Calculations on an ordered monolayer of the carboxylic acid C9H18O2 (R-COOH → RCOO* + ½ H2, R = octyl) on pristine Rh(111) (4.02 molecules/nm², 1 per cell) with rev-vdW-DF2 (remark: this kind of calculation missed its lab check; such tilts were far too large) yield an inclination of the molecular tails to the surface normal of 46 deg.
Calculations on a Cl_O-Ta_Zr pair in m-zirconia (charge -1, spin 1/2, on the O site with 3 Zr at a mean 2.09 Å, about C1 symmetry, nucleus: Zr with 6 O at 2.03 to 2.26 Å and 1 Cl at 2.60 Å, 3.64 Å from the atom with the most spin) with r2SCAN on HSE06 geometries (remark: not checked against measurements; this charge is never the stable one; the sign means little, as η is near 1) yield a quadrupole interaction constant eQV_zz/h for zirconium-91 of 35.8 MHz.
Calculations on an O atom (bonded to 2 In and 2 Zn; 3.02 Å from the defect) at an O vacancy (charge +2; the missing O was bonded to 1 In and 3 Zn; nearest metals Zn at 2.5 Å, In at 2.8 Å, Zn at 2.9 Å, Zn at 3.0 Å and Zn at 3.1 Å) in non-crystalline In-Zn oxide of metal composition In:Zn = 1:2 with r²SCAN (remark: not checked against measurements; a learned potential made the glass; without the cell's charged background, about 0.2 eV higher per unit of positive charge; with the core hole its sign may differ) yield an initial-state O 1s binding energy relative to the average for oxygen in the defect-free film of 0.40 eV and an initial-state O 1s core-level binding energy shift relative to the same atom in the defect-free structure of 0.30 eV.
With r2SCAN on r2SCAN+rVV10 geometries, we obtain for a surface C atom (bonded to 3 H, and to C of the adsorbate; 0.1 Å below the adsorbate-free surface's top heavy atom) beside reacted acetylacetone (enol) (turned into C6H11O2 (with CH3 from the slab, on Si)) on amorphous SiO₂ with surface densities of 2.1 OSi(CH3)3 and 2.1 OH per nm² (areal coverage of 0.69 per square nanometer) (remark: one small patch, and a learned potential made the glass; the surface is metastable, as it has a lower form; other products may be lower) a ground-state QTAIM charge of C of 0.01 e and a Bader charge of C with the core hole (hole charge included) of -1.08 e.
Calculations on the reaction Ru(Me-amd)2(CO)2* → Ru(CH3NC(CH3)NCH2)(Me-amd)(CO)2* + H* on Ru/Si-terminated CsCl-type RuSi(110) (Me-amd: N,N'-dimethylacetamidinate) with harmonic transition-state theory on rev-vdW-DF2 (remark: this method missed its lab check on barriers; the barrier may be too low, as DFT didn't follow the whole path) yield a log10 k_fwd (s⁻¹) at 200 °C of 3.0, a log10 k_fwd (s⁻¹) at 300 °C of 4.5, a log10 k_fwd (s⁻¹) at 400 °C of 5.6, a log10 k_b (s⁻¹ per site, unit coverages) at 300 °C of -7.1 and a log10 of the reaction probability per gas-surface collision at 300 °C of -6.8.
With HISS, we obtain for the point defect Hg_Al in corundum (alumina) (total spin moment of 1 μB in the +2 charge state and 2 μB in the +1 charge state) a ΔQ in the one-dimensional configuration coordinate diagram (+2/+1) of 1.71 amu^½ Å and a maximum atomic displacement between charge states +2 and +1 of 0.12 Å.
Calculations on the reaction SiH2I2* → SiH2I* + I* on Si-terminated TaSi2(10-12) precovered with 9.2 Cl per nm² (1.53 nm² cell) with harmonic transition-state theory on rev-vdW-DF2 (remark: this method missed its lab check on clean surfaces' barriers; the surface itself rearranges; the layer rearranges into a lower form than its reference; it may split as it lands; the layer has a lower arrangement that the search missed; the barrier may be too high, as the path starts above the reactants' lowest state; counts from the reactant's rearranged layer; the top may be too high, as its layer is in a higher form than the reactant's; may include a further rebuilding of the surface; the layer is metastable; DFT didn't follow the whole path) yield a log10 k_fwd (s⁻¹) at 200 °C of -14.5, a log10 k_fwd (s⁻¹) at 300 °C of -10.0 and a log10 k_fwd (s⁻¹) at 400 °C of -6.7.
With r²SCAN, we obtain for a Bi_Ge-P_Ge pair in germanium (at the measured lattice, charge 0, C3v symmetry, local vibrational mode: the only one, 2-fold degenerate) a proportion of the vibrational mode's kinetic energy localised on the phosphorus of the defect of 0.76, a kinetic energy fraction of the mode localised on the largest contributor of the 3 Ge neighbours at 2.35 Å from the defect P of 0.07, a mode KE fraction on one Ge at 2.35 Å from defect P (2nd highest of 3 values) of 0.07 and a 3rd largest fractional contribution to the mode kinetic energy among the 3 Ge neighbors 2.35 Å away from the P of the defect of 0.07.